DFT (LDA) run on CuNiO2 [P3121, no. 152], compare: mixture finished: volume in LDA = 8.83 Å³ per atom, formation energy in LDA = -0.775 eV per atom, largest moment on an atom in LDA = 0.80 μB